{"compound": "Nb₃S₃Te₂Se", "system": "free-standing 2D crystal", "method": "r²SCAN", "remark": "doubtful: the cell and its end members may not have kept one structure", "enthalpy of mixing from the two-dimensional end members NbSSe and NbSTe of the same structure type [meV/atom]": -2.381}
{"compound": "Nb₂S₂TeSe", "system": "free-standing 2D crystal", "method": "LDA", "remark": "doubtful: it includes the strain energy of another functional's geometry", "enthalpy of mixing from the two-dimensional end members NbSSe and NbSTe of the same structure type [meV/atom]": 5.777}